Computed values

MS0 predicts that ScNi2Zn [P4/mmm] has a formation energy of -0.35 eV per atom.
optPBE-vdW predicts that ZrSnS4 [Imm2] (remark: doubtful) has an electron band mass of 0.98 m_0.
DD-r2SCANH predicts that Ca3AsClBr2 [P4/mmm] has a computed E_gap of 3.21 eV.
TM gives Pb3SiSe [Imma] a mean density of states in a window of roughly ±0.2 eV centred on EF of 0.363 states/eV per atom.
PBEsol+SOC gives PtAgCu2 [P2/m] a mean density of states in a window of roughly ±0.2 eV centred on EF of 0.362 states/eV per atom.
DFT (PBEsol) gives CdGaSiN3 [Cc] (on the lattice of ZnGaSiN3) an onset energy of strong light absorption (abs. coeff. 10/μm) of 3.993 eV, a 589 nm reflectivity of 17.69 %, a real part of the complex refractive index at 589 nm of 2.452, an optical constant k at λ = 589 nm of 0.000, a real part of the complex refractive index at 193 nm of 2.681 and an optical constant k at λ = 193 nm of 1.131.
PET-OMat-S (machine-learned potential) gives Zr4SiN5 [R-3m] (remark: without LO-TO splitting) a highest-frequency Γ mode without LO–TO splitting of 586 cm-1.
hybrid DFT (HSE06) gives anti-ReO3 Cu3N a computed E_gap of 0.97 eV. As measured, it has an optical gap of 1.92 eV (anti-ReO3, UV-vis absorption).
DFT (PBEsol) predicts that CrHfTaC3 [Imm2] has a net spin moment of 0.32 Bohr magnetons per atom.
DFT (r2SCAN) predicts that Na6AsPS8 [Pm] (uniaxial [001] strain of +2%, laterally clamped) has a total energy per atom referenced to zero strain of 1.077 meV atom⁻¹ and a uniaxial normal stress (compression negative) of 0.695 GPa.
HSE06+D3 gives S [C2/c] (+1.5% [010]/[001] shear strain) an electron band mass of 0.53 m_0.
r2SCAN-L predicts that Ga3In2 [R-3m] has a mean density of states in a window of roughly ±0.2 eV centred on EF of 0.387 states/eV per atom.